r²SCAN+rVV10 run on Mo(110), with half a layer of O in threefold hollows (2×1), reaction Ru(EtCp)2 → C14H17Ru* + H* (by C-H scission, on the surface's metal atoms; Ru(EtCp)2 = bis(ethylcyclopentadienyl)ruthenium) at a full inhibitor layer of aniline (bound by aniline → C6H6N* + ½ H2; 3.9 per nm²), 1.82 nm² cell finished: reacting C-H distance at the transition state = 1.86 Å, reacting H-Mo distance at the transition state = 1.78 Å, reacting C-Mo distance at the transition state = 2.73 Å
r²SCAN+rVV10 run on bare Co(0001), reaction Ru(EtCp)2 → C14H17Ru* + H* (by C-H scission; Ru(EtCp)2 = bis(ethylcyclopentadienyl)ruthenium) at a full inhibitor layer of trimethoxy(propyl)silane (bound by Si(nPr)(OMe)3 → SiC6H15O3* + ½ H2; 1.4 per nm²), 1.47 nm² cell (remark: an unconfirmed saddle; the inhibitors move aside, over an unknown barrier) finished: reacting C-H distance at the transition state = 1.56 Å, reacting H-Co distance at the transition state = 1.56 Å, reacting C-Co distance at the transition state = 1.98 Å
r²SCAN+rVV10 run on bare W(110), reaction Hf(NMe2)4 → C8H23HfN4* + H* (by C-H scission; Hf(NMe2)4 = tetrakis(dimethylamido)hafnium) at a full inhibitor layer of pentanenitrile (bound by BuCN → C5H8N* + ½ H2; 2.7 per nm²), 1.48 nm² cell finished: reacting C-H distance at the transition state = 1.79 Å, reacting H-W distance at the transition state = 2.00 Å, reacting C-W distance at the transition state = 3.26 Å
r²SCAN+rVV10 run on bare ruthenium(0001), reaction Ru(tmm)(CO)3 → C7H5O3Ru* + H* (by C-H scission; Ru(tmm)(CO)3 = tricarbonyl(trimethylenemethane)ruthenium) at a full inhibitor layer of acetone (bound by acetone → C3H5O* + ½ H2; 4.4 per nm²), less one molecule per cell,, A = 1.57 nm² per cell (remark: an unconfirmed saddle; the inhibitors move aside, over an unknown barrier) finished: reacting C-H distance at the transition state = 1.55 Å, reacting H-Ru distance at the transition state = 1.65 Å, reacting C-Ru distance at the transition state = 2.07 Å
r²SCAN+rVV10 run on bare copper(111), reaction Hf(OiPr)4 → C12H27HfO4* + H* (by C-H scission; Hf(OiPr)4 = tetraisopropoxohafnium) at a full inhibitor layer of acetic acid (bound by AcOH → C2H3O2* + ½ H2; 6.7 per nm²), A = 1.48 nm² per cell (remark: the inhibitors move aside, over an unknown barrier) finished: reacting C-H distance at the transition state = 1.94 Å, reacting H-Cu distance at the transition state = 2.00 Å, reacting C-Cu distance at the transition state = 3.54 Å
r²SCAN+rVV10 run on bare (100) face of TiN, reaction LaCp3 → C15H14La* + H* (by C-H scission, on the surface's metal atoms; LaCp3 = tris(cyclopentadienyl)lanthanum) at a full inhibitor layer of aniline (bound by aniline → C6H6N* + ½ H2; 4.5 per nm²), A = 1.78 nm² per cell (remark: other bonds change too) finished: reacting C-H distance at the transition state = 1.46 Å, reacting H-Ti distance at the transition state = 2.50 Å, reacting C-Ti distance at the transition state = 2.20 Å